First-principles data

Compound; Space group; Theory; Hole mass (harmonic mean over directions) [m_e]
CsIBr6; R-3m; r2SCAN+D3(BJ)-ATM; 1.455
CdZnSi2P4; I-4; HLE16; 0.437